{"formula": "Si4O5N2 in non-crystalline form", "case": "reaction Si-O + HBr → Si-Br + H-O of one molecule with one Si-O bond, one bond selected for low TS and product energies, r = 1.64 Å, CN(attacked Si) = 3 O + 1 N, CN(leaving O) = 2 Si, angle at the leaving atom 94°", "xc": "r2SCAN+rVV10", "remark": "barely checked against measurements; a learned potential made the glass; probably about 0.2 eV too low, to judge by coupled cluster on molecules", "E(TS) − E(free molecule) − E(empty glass) [eV]": -0.08, "activation barrier ΔE‡ referenced to the molecule's most stable precursor state at the bond [eV]": 0.35}
{"formula": "a single Au adatom on α-cristobalite SiO2(101) with 2.4 OSiMe3 and 2.4 OH per nm²", "case": "unreacted with the surface", "xc": "rev-vdW-DF2", "remark": "the same calculation in r2SCAN+rVV10 missed its lab check; may include a change of the surface itself; an atom lies within the surface", "adatom binding energy Eb, free-atom reference (positive = bound) [eV]": 0.46}
{"formula": "Si2N2O in non-crystalline form", "case": "reaction Si-N + H2S → Si-SH + H-N of one molecule with one Si-N bond, at one 1.73 Å bond picked as typical, with the attacked Si bonded to 1 O and 3 N, and the leaving N to 3 Si at angles of 108° and 111° to the bond, before the molecule comes", "xc": "r2SCAN+rVV10", "remark": "a learned potential made the glass", "net charge on the attacked Si by Bader partitioning [e]": 3.15, "partial charge (Bader) on the leaving N [e]": -2.32}
{"formula": "Hf2Si2O5N2 in non-crystalline form", "case": "reaction Hf-N + HCl → Hf-Cl + H-N of one molecule with one Hf-N bond, at one 2.55 Å bond picked as typical, with the attacked Hf bonded to 3 N and 3 O, and the leaving N to 2 Si and 2 Hf at angles of 94°, 97° and 132° to the bond", "xc": "rev-vdW-DF2 on r2SCAN+rVV10 geometries", "remark": "the same calculation in r2SCAN+rVV10 missed its lab check on reaction energies; a learned potential made the glass; other bonds change too; the search is unsure in glasses with a metal; the molecule falls apart with no barrier; the attacked bond doesn't fully break; includes a lasting rearrangement of the glass", "overall reaction energy from the free gas molecule and guest-free glass to the product (negative if downhill) [eV]": 0.14}
{"formula": "initially clean asymmetric-dimer Ge(100)-p(2×2) with HF added to a coverage of 6.3 × 10¹⁴ cm⁻²", "case": "recoil ejection of GeF2 from the surface, T = 0 K, supercell area 1.28 nm², one trajectory following a 3.928 eV outward normal recoil of the whole GeF2 species, with its Ge atom 3.38 Å deeper than the topmost atom and 2 Ge–Ge bonds to the surface", "xc": "r2SCAN molecular dynamics", "upward displacement of the GeF2 after 391.3 fs [angstrom]": 3.51, "upward displacement of the GeF2 after 470.8 fs [angstrom]": 4.00, "upward displacement of the GeF2 after 557.8 fs [angstrom]": 4.50}
{"formula": "Si0.5Ge0.5(100)-(2×1):H surface (initially one H per dimer atom) with HF added at a coverage of 4.9 nm⁻²", "case": "recoil ejection of GeH2SiF3 from the surface, T = 0 K, supercell area 1.22 nm², outward normal recoil of the whole GeH2SiF3 species, with its Ge atom 1.66 Å deeper than the topmost atom and 1 Ge–Si bond to the surface", "xc": "r2SCAN meta-GGA", "remark": "Bader's method divides the host's own bonds unreliably", "Bader effective charge of the struck germanium atom before momentum transfer [e]": 0.42, "mean Bader charge on the bonded Si neighbors before the kick [e]": 0.22}
{"formula": "4H-carborundum", "case": "iridium at an interstitial site (Ir_i), 4H polytype, charge -1, atom: Ir with 4 C at 2.02 to 2.24 Å and 6 Si at 2.15 to 2.59 Å, part of the defect", "xc": "r2SCAN meta-GGA", "ground-state Bader charge of Ir [e]": -1.29}
{"formula": "hexafluoroacetylacetone (enol) adsorbed on hydroxylated monoclinic HfO2(001), with 7.6 bridging OH per nm²", "case": "adsorbed without dissociation, 0.95/nm²", "xc": "HSE06-D3//r2SCAN+rVV10", "remark": "not checked against measurements; at best metastable, as a reacted form is lower in r2SCAN+rVV10", "ΔE_ads (negative means binding) [eV]": -1.07}
{"formula": "Cl solute at the Ru(0001)∥bcc-Ta(110) CSL interface", "case": "one solute per 0.76 nm² of interface, lattice-matched at 6:5 surface cells with a 19.5° twist, mismatch strain of 0.2% and -1.8% taken up by Ta", "xc": "r2SCAN meta-GGA", "remark": "this method missed its lab check; an idealized interface, with no sites tried inside the Ta; the conductor would break within itself first", "Rice-Wang ΔW_sep per solute, solute retained on the cleaved Ru surface (< 0 embrittling) [eV]": -4.78, "change in the Griffith work of interfacial separation due to the solute (solute on the Ru fracture surface) [J m-2]": -1.01}
{"formula": "interstitial H near the interface of pseudomorphic Si on Si0.75Ge0.25(001)", "case": "6.8 Å into the Si from interface 1, bonded to 2 Si at charge +1, bonded to 1 Si at charge -1, Fermi level at the VBM of Si0.75Ge0.25, against H2 molecules", "xc": "HSE06 hybrid DFT", "remark": "one site in one model; not checked against measurements", "E_form(q = 0) [eV]": 1.74, "E_form(q = -1) [eV]": 2.20}
{"formula": "elementary step Si3H8* → SiH3SiHSiH3* + H* on tetragonal MoSi2(112) (Si termination) with (CH3)3CN pre-adsorbed at 2.4 per nm²", "case": "cell cross-section 1.65 nm^2", "xc": "harmonic transition-state theory on r2SCAN+rVV10//rev-vdW-DF2", "remark": "the same calculation in rev-vdW-DF2 missed its lab check on clean surfaces' barriers; the barrier may be too low, as DFT didn't follow the whole path", "log10(kf/s⁻¹) at 200 °C": 4.0, "log10(kf/s⁻¹) at 300 °C": 5.3, "log10(kf/s⁻¹) at 400 °C": 6.2, "decadic logarithm of the reactive sticking coefficient at 300 °C in the absence of blocking by the layer": -8.2}
{"formula": "SiH4 on CoSi2(111), Si-terminated, precovered with iPr-dad (0.7 nm⁻²)", "case": "1.49 nm² cell, iPr-dad: 1,4-diisopropyl-1,4-diazabutadiene", "xc": "optB88-vdW//rev-vdW-DF2", "remark": "the same calculation in rev-vdW-DF2 missed its lab check on clean surfaces", "binding energy to the surface (negative if bound) [eV]": -0.34}